In3AlAs2Sb2 [Pmm2] | HSE06 | calculated band-gap energy: 0.57 eV
SiGe4C [P3m1] | OFR2 | calculated band-gap energy: 0.00 eV
Cs3TlF4 [R3m], (0001) in-plane biaxial strain of -1% | r²SCAN | calculated band-gap energy: 4.58 eV
In4BSb5 [R3m] | r²SCAN | calculated band-gap energy: 0.00 eV